Fd-3m LaRh2(100) on P4/nmm LaCuOS(001) was studied in r²SCAN+rVV10 (remark: this method failed a lab check: work of separation), where its W_sep equals 2.74 J/m2.
Within r²SCAN+rVV10, the orthorhombic Mo2C(010)/tetragonal Ag4SiO4(110) interface is found to have a shortest film–substrate distance of 2.10 Å and a dipole-induced potential shift at the interface of 0.33 eV.
Pm-3m TbHg(110) on Fm-3m NbC(100) was studied in r²SCAN+rVV10, where its W_sep equals 2.21 J/m2, its shortest film–substrate distance equals 2.42 Å and its work function of the film minus that of the substrate equals -0.07 eV.
C49 HfGe2(010) on tetragonal Ba3In2O6(001) was studied in r²SCAN+rVV10 with HSE06 band edges (remark: this method failed a lab check: a barrier's change between two metals on one substrate), where its n-type Schottky barrier height equals 0.07 eV and its p-type Schottky barrier height equals 2.05 eV.
CuAu-I-type MnPt(101) on monoclinic CaGa4O7(100) was studied in r²SCAN+rVV10 with HSE06 band edges (remark: this method failed a lab check: a barrier's change between two metals on one substrate), where its n-type Schottky barrier height equals 1.54 eV and its p-type Schottky barrier height equals 2.94 eV.
Within r2SCAN, K on diamond(111) is found to have an areal energy density of the interface of 4.00 J/m2.
the crystalline V3TiN4/a-ZrO2 interface, with 4.5 interfacial O atoms per nm² was studied in r2SCAN (remark: a learned potential made the glass), where its vacuum work function of the electrode cleaved from the insulator equals 6.304 eV.
Within r2SCAN, ZnTe(110) covered by NbSi2 is found to have an areal energy density of the interface of 1.82 J/m2.
Si(100) covered by NbPt2 was studied in r²SCAN with HSE06 band edges (remark: this method failed its lab check), where its n-type Schottky barrier height equals 0.71 eV and its p-type Schottky barrier height equals 0.41 eV.
Within r²SCAN+rVV10, Ga(010) on Mo2C(110) (ζ-Fe2N structure) is found to have a separation between the metal and substrate slabs of 1.14 Å.
tetragonal TmOI(001) deposited on antifluorite Na2O(111) was studied in r²SCAN+rVV10 with HSE06 band edges (remark: 4f levels left out), where its VBO (film relative to the substrate) equals -2.54 eV and its CBO (film relative to the substrate) equals -2.12 eV.
R-3c Ni3C(10-14) on Cmcm InBr(010) was studied in r²SCAN+rVV10 (remark: this method failed a lab check: work of separation), where its W_sep equals 1.85 J/m2.
Within r²SCAN with HSE06 band edges, SiGe(100) covered by ZrC (remark: this method failed its lab check) is found to have an n-type Schottky barrier height of 0.58 eV and a p-type Schottky barrier height of 0.45 eV.
4H-SiC(0001) covered by ZrNi3 was studied in r²SCAN with HSE06 band edges (remark: this method failed its lab check), where its n-type Schottky barrier height equals 1.31 eV and its p-type Schottky barrier height equals 1.83 eV.
Within HSE06 + spin-orbit coupling, In0.9375Ga0.0625P/In0.375Ga0.625As on a (001) InP substrate is found to have a CBO (second layer relative to the first layer) of -0.299 eV, a VBO (first layer relative to the second layer) of -0.464 eV, a calculated E_g(first layer) of 1.365 eV and a calculated E_g(second layer) of 0.602 eV.
amorphous SiO2/largely crystalline HfO2 with an oxide layer of 75% Mg and 25% La was studied in r2SCAN (remark: a learned potential made the glass), where its threshold voltage shift ΔV_th equals -0.414 V, its Δt (thickness added to the stack) equals 1.834 Å and its energy difference ΔE per cation relative to the parent oxide crystal equals -0.135 eV.